According to r²SCAN+rVV10 shifted to the HSE06 gap, C6H17AsN2O5 (P-1, No. 2) has a refractive index at 589 nm (at 40° from b) of 1.60, a refractive index at 589 nm (at 20° from a) of 1.60 and a refractive index at 589 nm (at 20° from c) of 1.64. According to r2SCAN meta-GGA, BaYCuSeS2 (Cmcm) has a distance to the next valence band of 0.03 eV. According to r2SCAN meta-GGA, In5 Ir1 (Pmma, No. 51) has a mean Bader basin volume (Ir) of 23.6 Å³ and a mean Bader basin volume (In) of 22.7 Å³. According to r2SCAN meta-GGA, Ni2 P3 V1 (Pmc21, No. 26) has a reflectance (450 nm) of 46 %, a reflectance (550 nm) of 48 %, a reflectance (633 nm) of 49 % and a reflectance (650 nm) of 49 %. According to HSE06 hybrid DFT, Fe3 S2 Sn2 (R-3m, No. 166) has a calculated band gap of 0.00 eV. According to r²SCAN+rVV10, As1 Br2 Ir1 (P3m1, No. 156) has an electrons per atom (filled shells, Br 4p) of 5.2 and a band centre from the valence band top (filled shells, Br 4p) of -2.56 eV. According to r2SCAN meta-GGA, Ba2 In3 Pt2 Sn1 (Cm, No. 8) has a permittivity at 633 nm (ε1) of -1.7 and a permittivity at 633 nm (ε2) of 15. According to r2SCAN meta-GGA, La2 Nb1 O5 (Pnma, No. 62) has a states at the Fermi level per eV per atom of its element (La 5d) of 0.027, a states at the Fermi level per eV per atom of its element (La 4f) of 0.013, a states at the Fermi level per eV per atom of its element (Nb 4d) of 1.00 and a states at the Fermi level per eV per atom of its element (O 2p) of 0.041. According to r²SCAN+U, α-MnMoO4-type chromium(III) vanadate has an electron density of states mass of 9.1 m_e, an effective density of conduction states at 300 K of 6.9e+20 per cm³, a distance to the next conduction band of its spin of 0.00 eV, a hole mass of 12 m_e, a hole density of states mass of 12 m_e and an effective density of valence states at 300 K of 1e+21 per cm³. At the r2SCAN meta-GGA level, Hf1 Sb1 (P63/mmc, No. 194) shows a plasma frequency of 3.60 eV, a rms Fermi velocity of 4.83 ×10⁵ m/s, a resistivity times mean free path of 19.6 ×10⁻¹⁶ Ω m², a lowest plasma frequency of 2.56 eV, a highest plasma frequency of 5.08 eV and a resistivity times mean free path along best axis of 10.7 ×10⁻¹⁶ Ω m². At the HSE06 hybrid DFT level, Br2 Ca1 I1 Rb1 (P4mm, No. 99) shows a calculated least direct gap of 5.28 eV, a calculated band gap with spin-orbit coupling of 4.85 eV and a calculated least direct gap with spin-orbit coupling of 5.01 eV. At the r2SCAN meta-GGA level, Cu12 Sc1 (I4/mmm, No. 139) shows a field gradient Vzz (Sc) of -0.14 ×10²¹ V/m², a field gradient's asymmetry (Sc) of 0.00, a quadrupole coupling size (Sc) of 0.768 MHz and a highest NQR line (Sc) of 0.165 MHz.